First-principles data

ordered ZnS0.6Se0.4 (space group No. 119)
functional: DFT-HSE06
calculated smallest valence-to-conduction band gap at the same k-point: 2.948 eV